We ran PBE on a neutral Si vacancy in TaSiC2 [P3m1] (36-atom cell) and found that its electronic density of states near the Fermi level (within about 0.4 eV) is 0.331 states/eV per atom.
We ran TPSS on a P_Se center in 1T-TiSe2 (doped with 25% phosphorus) and found that its electronic density of states near the Fermi level (within about 0.4 eV) is 0.429 states/eV per atom.
When a Hg_Ga center in gallium aluminum nitride (GaAl2N3) [No. 36] (substitution level 1/4) is calculated with PBE (remark: doubtful), the net spin magnetization integrated over the cell is 0.498 μB and the largest atomic spin magnetic moment is 0.129 μB.
We ran PBEsol on intermetallic Cd3Ag5Zn8 [No. 221] and found that its electronic density of states near the Fermi level (within about 0.4 eV) is 0.232 states/eV per atom.
When a Nb_V center in a sheet of vanadium selenide (VSe2) (+1.5% in-plane biaxial strain, 25% Nb doping) is calculated with PBEsol (remark: not the ground state), the electronic density of states near the Fermi level (within about 0.4 eV) is 0.611 states/eV per atom and the spin polarization around the Fermi energy is -1.30 %.
We ran HSEsol on a Cu_Mg center (4-fold site) in magnesium hafnium oxide (Mg2Hf3O8) [No. 186] (substitution level 1/4) and found that its calculated max. energy gap near EF is 3.009 eV and its calculated energy gap between occupied and unoccupied states is 2.610 eV.
When Zn2CdMgGe2O8 [No. 44] is calculated with PBEsol, the calculated band gap is 1.2 eV.
We ran PBE on a Ta_W center in niobium tungsten sulfide (NbWS4) [No. 187] (substitution level 1/4) (remark: doubtful) and found that its electronic density of states near the Fermi level (within about 0.4 eV) is 0.461 states/eV per atom.
We ran LDA on a neutral Te interstitial in NbWS2Te2 [P-6m2] (24-atom cell) and found that its electronic density of states near the Fermi level (within about 0.4 eV) is 0.427 states/eV per atom.
When Ca4Si5Ge3 [No. 160] is calculated with AM05, the calculated band gap is 0.0 eV.
When indium aluminum gallium telluride (In2AlGaTe4) [No. 156] is calculated with MACE-MPA-0+D3(BJ) (machine-learned potential), the bulk modulus K is 23 GPa.
When a S_P center (next to 4 In) in indium gallium phosphide (In2GaP3) [No. 119] (substitution level 1/15) is calculated with PBEsol, the length of lattice vector a is 4.058 Å, the c lattice constant is 17.30 Å, the average distance from the dopant site to its 4 nearest neighbors is 2.607 Å and the relative change in volume per atom is 0.960 %.
We ran PBE on neutral interstitial vanadium in strontium vanadium ruthenium oxide (Sr3VRuO7) [No. 107] (24-atom supercell, referenced to the pure elements) and found that its ΔEf is 4.1 eV.
When the (11-20) surface of InBP2 [R3m] (7.4 Å film) is calculated with PBE, the specific surface energy is 0.1 J m⁻².
We ran r2SCAN on AgO4I [No. 88] and found that its E_form is -0.2 eV per atom.
We ran PBE on Sb substituting for As in In4P3As [Amm2] (1 in 4) and found that its calculated energy gap between occupied and unoccupied states is 0.024 eV.